Calculations on a Ga atom (bonded to 5 O; 2.59 Å from the defect) at an O vacancy holding one H (charge -1; as H on metal; the missing O was bonded to 2 Ga; nearest metals Ga at 1.4 Å, Ga at 1.7 Å, Ga at 2.6 Å, In at 2.9 Å and In at 3.5 Å) in a-InGaO (In:Ga = 1:2) with LAK on r2SCAN geometries (remark: such values missed their lab check; a learned potential made the glass; metals trap two of the electrons, and in HSE06 such forms are almost never as stable as charge +1) yield a C_Q(⁷¹Ga) of 19.2 MHz.

With r2SCAN meta-GGA, we obtain for a Ga atom (bonded to 4 O; to 5 O without the defect; 3.01 Å from the defect) at interstitial H (charge -1; as H on metal; nearest metals Ga at 1.9 Å, In at 1.9 Å, Ga at 3.0 Å, Ga at 3.2 Å and Ga at 3.3 Å) in amorphous oxide with a metal composition of In:Ga:Zn = 2:3:1 (remark: such values missed their lab check; a learned potential made the glass; usually not the lowest form at this charge) a C_Q(⁷¹Ga) of -7.6 MHz and a quadrupolar asymmetry of 0.82.

Calculations on a Ga atom (bonded to 4 O; 2.87 Å from the defect) at interstitial H (charge -1; as a hydroxyl; nearest metals In at 2.6 Å, In at 2.7 Å, In at 2.7 Å, In at 2.7 Å and In at 2.7 Å) in amorphous In-Ga-Zn oxide (In:Ga:Zn = 4:1:1) with r2SCAN meta-GGA (remark: such values missed their lab check; a learned potential made the glass; the structure isn't a minimum in HSE06; it may ionize in a larger cell; metals trap two of the electrons, and in HSE06 such forms are almost never as stable as charge +1) yield a C_Q(⁷¹Ga) of 8.9 MHz and a quadrupolar asymmetry of 0.88.

Calculations on a Ga atom (bonded to 4 O; 3.00 Å from the defect) at interstitial H (charge -1; as H on metal; nearest metals Zn at 1.6 Å, In at 1.9 Å, Ga at 2.5 Å, Ga at 3.0 Å and Ga at 3.4 Å) in amorphous oxide with a metal composition of In:Ga:Zn = 1:1:2 with LAK on r2SCAN geometries (remark: such values missed their lab check; a learned potential made the glass; usually not the lowest form at this charge; includes a lasting rearrangement of the glass) yield a C_Q(⁷¹Ga) of 13.9 MHz.

With LAK on r2SCAN geometries, we obtain for a Ga atom (bonded to 4 O at 1.81 to 1.91 Å) in a-GaZnO (Ga:Zn = 5:1) (no defects, quench #6) (remark: such values missed their lab check; a learned potential made the glass) a C_Q(⁷¹Ga) of 26.4 MHz.

Calculations on a Ga atom (bonded to 4 O; 3.86 Å from the defect) at interstitial H (charge -1; as a hydroxyl; nearest metals Zn at 2.3 Å, Ga at 2.4 Å, Zn at 2.9 Å, Ga at 2.9 Å and Ga at 3.1 Å) in a-GaZnO (Ga:Zn = 2:1) with r2SCAN meta-GGA (remark: such values missed their lab check; a learned potential made the glass; metals trap two of the electrons; includes a lasting rearrangement of the glass; the sign means little, as η is near 1) yield a C_Q(⁷¹Ga) of 15.0 MHz and a quadrupolar asymmetry of 0.94.

Calculations on a Ga atom (neighbours O at 1.86, 1.92, 1.93 and 2.15 Å; H at 1.54 Å; nearest metal Ga at 3.04 Å; 1.54 Å from the defect) at interstitial H (charge -1; as H on metal; nearest metals Ga at 1.5 Å, Ga at 2.3 Å, Ga at 2.9 Å, Ga at 3.3 Å and In at 3.4 Å) in a-InGaO (In:Ga = 1:5) with r2SCAN meta-GGA (remark: such values missed their lab check; a learned potential made the glass; usually not the lowest form at this charge) yield a C_Q(⁷¹Ga) of -33.7 MHz and a quadrupolar asymmetry of 0.37.

Calculations on a Ga atom (bonded to 4 O; 3.60 Å from the defect) at an O vacancy holding one H (charge -1; as H on metal; the missing O was bonded to 2 Ga and 1 Zn; nearest metals Ga at 1.6 Å, Zn at 1.7 Å, Ga at 1.9 Å, Ga at 2.9 Å and Zn at 3.4 Å) in amorphous oxide with a metal composition of In:Ga:Zn = 1:3:2 with LAK on r2SCAN geometries (remark: such values missed their lab check; a learned potential made the glass; it may ionize in a larger cell; metals trap two of the electrons, and in HSE06 such forms are almost never as stable as charge +1) yield a C_Q(⁷¹Ga) of 18.9 MHz.

Calculations on a Ga atom (neighbours O at 1.83, 1.88 and 1.89 Å; H at 1.62 Å; nearest metal Zn at 2.82 Å; 1.62 Å from the defect) at an O vacancy holding one H (charge -1; as H on metal; the missing O was bonded to 1 Ga and 3 Zn; nearest metals Ga at 1.8 Å, Zn at 2.1 Å, Zn at 2.2 Å, Zn at 2.8 Å and Zn at 3.2 Å) in a-GaZnO (Ga:Zn = 1:2) with LAK on r2SCAN geometries (remark: such values missed their lab check; a learned potential made the glass; metals trap two of the electrons, and in HSE06 such forms are almost never as stable as charge +1) yield a C_Q(⁷¹Ga) of 14.0 MHz and a quadrupolar asymmetry of 0.40.

With LAK on r2SCAN geometries, we obtain for a Ga atom (bonded to 4 O; 2.74 Å from the defect) at an O vacancy (charge 0; the missing O was bonded to 3 Ga; nearest metals Ga at 1.6 Å, Ga at 1.6 Å, Ga at 2.7 Å, Ga at 3.1 Å and Ga at 3.6 Å) in Ga2O3 in the amorphous state (remark: such values missed their lab check; a learned potential made the glass) a C_Q(⁷¹Ga) of -10.7 MHz.

With LAK on r2SCAN geometries, we obtain for a Ga atom (bonded to 4 O; 3.82 Å from the defect) at an O vacancy (charge 0; the missing O was bonded to 1 In, 1 Ga and 1 Zn; nearest metals Ga at 1.6 Å, In at 1.6 Å, Zn at 2.0 Å, In at 3.3 Å and Zn at 3.4 Å) in amorphous In-Ga-Zn oxide (In:Ga:Zn = 2:1:2) (remark: such values missed their lab check; a learned potential made the glass) a C_Q(⁷¹Ga) of 27.9 MHz.

With r2SCAN meta-GGA, we obtain for a Ga atom (bonded to 4 O; 3.22 Å from the defect) at an O vacancy with one H 2.3 Å away (charge -1; as H on metal; the missing O was bonded to 2 In and 1 Ga; the metals nearest to the vacant site are Ga at 1.4 Å, In at 1.8 Å, In at 2.2 Å, Ga at 3.3 Å and Zn at 3.5 Å) in InGaZnO4 (amorphous, quench rate = 3 K/ps) (remark: such values missed their lab check; a learned potential made the glass; metals trap two of the electrons, and in HSE06 such forms are almost never as stable as charge +1; the sign means little, as η is near 1) a C_Q(⁷¹Ga) of 15.0 MHz and a quadrupolar asymmetry of 0.98.